Calculated properties

1. NaBiTi₂O₆ (Cmm2, #35), under an applied pressure of 4 GPa: DFT-r2SCAN (remark: doubtful: it includes the strain energy of another functional's geometry) H − H(P4mm) 0.140 meV atom⁻¹
2. ScCoO₃ (P6₃/mmc, #194), under an applied pressure of 3 GPa: DFT-PBE (remark: doubtful: it includes the strain energy of another functional's geometry) H − H(P4mm) -318.2 meV atom⁻¹